Simulation summary

CuNbTe2 [P21/m] was studied in r2SCAN+rVV10, from the Fermi surface, where its average plasma frequency ωp equals 2.02 eV.
Within DFT (r2SCAN), MgGa2Se2S2 [R-3m, No. 166] is found to have a high-frequency dielectric constant of 5.73.
Within DFT (r2SCAN), Y4In2O [I4/mmm, No. 139] is found to have a shear modulus of 44 GPa and a Young's modulus of elasticity of 110 GPa.
CdSb-type zinc monoarsenide was studied in hybrid DFT (HSE06), where its calculated direct band gap equals 1.39 eV.
Hf5Sn2 [Cmcm, No. 63] was studied in DFT (r2SCAN), where its atomic volume equals 22 Å³ per atom.
Fe2CoAl [Pmmm] was studied in DFT (r2SCAN), where its net magnetic moment μ equals 1.6 μB/atom.
Within DFT (r2SCAN), Cu3HfTe4 [Pmc21, No. 26] (element: Te) is found to have a mean screening shift of the Te 3d5/2 core level of 0.50 eV.
Within Boltzmann equation in r2SCAN+rVV10, BaAu2GeSe4 [I222, No. 23] is found to have a Wigner coherence term as a fraction of the total lattice thermal conductivity at 300 K (r2SCAN, Boltzmann transport) of 7.50 %, a maximum-to-minimum directional phonon thermal conductivity ratio at 300 K from vdW-corrected r²SCAN of 3.06, a lowest directional κL at 300 K (r2SCAN+vdW) of 0.47 W/m-K, a mean phonon Γ/ω (r2SCAN+vdW, 300 K) of 3.0 % and an average κL at 300 K (BTE, r2SCAN) of 0.98 W/m-K.